Simulation summary

Cl_O in low-density a-InGaZnO4 (4.75 g/cm³), O site with d(O–Ga) = 1.80 Å and d(O–Zn) = 1.91, 2.10 Å in the defect-free cell / HSE06 (relaxed in HSE06) (remark: a learned potential made the glass; not checked against measurements; one site in one model) / reaction energy of filling the O vacancy (negative if favourable) (from ½Cl2, charge 0 when empty and +1 when filled, Fermi level at the conduction band minimum) -2.00 eV / reaction energy of filling the O vacancy (negative if favourable) (from ½Cl2, charge +2 when empty and +1 when filled, Fermi level at the conduction band minimum) -4.10 eV